DFT results

Ge(100)-(2×1) with every dimer capped by one OH and one H, the OH groups aligned on one side of the row, Cl atom (in Cl3Ti; bonded to Ti; one of 3 alike) of the adsorbed product of the step O-H* + TiCl4 → O-TiCl3* + HCl, coverage 0.78 per nm² by HSE06 ΔSCF on r2SCAN+rVV10 geometries (remark: its lab check passed, but had no case like this; the product may have lower forms) → core-level Cl 2p3/2 binding energy (from the vacuum level of the adsorbate-free surface, calibrated to one measured line) 203.82 eV
clean Au(111) surface, Cl atom (in Cl4Mo; bonded to Mo; Cl-Mo 2.31 Å) of the adsorbed product of the step MoCl5 → MoCl4* + Cl*, coverage 0.86 per nm² by r2SCAN ΔSCF on r2SCAN+rVV10 geometries (remark: its lab check passed, but had no case like this; the real surface's full reconstruction is left out; the product may have lower forms) → core-level Cl 2p3/2 binding energy (from the Fermi level, calibrated to one measured line) 197.76 eV
clean (001) face of HfO2 in the monoclinic phase, Cl atom (bonded to Cl, and to Hf of the surface) of intact adsorbed Cl2, coverage 0.95 per nm² by PBEsol ΔSCF on r2SCAN+rVV10 geometries (remark: its lab check passed, but had no case like this; the surface is metastable, as it has a lower form; partly dissociated, with a bond stretched by over 18%; at best metastable, as a reacted form is lower; a bond of the surface opens) → core-level Cl 2p3/2 binding energy (from the vacuum level of the adsorbate-free surface, calibrated to one measured line) 204.35 eV
AlN(10-10), with one NH2 on each top Al and one H on each top N, Cl atom (bonded to Si; accepting 2 H bonds from N; one of 2 alike) of intact adsorbed SiCl4, coverage 1.08 per nm² by HSE06 ΔSCF on r2SCAN+rVV10 geometries (remark: its lab check passed, but had no case like this) → core-level Cl 2p3/2 binding energy (from the vacuum level of the adsorbate-free surface, calibrated to one measured line) 202.41 eV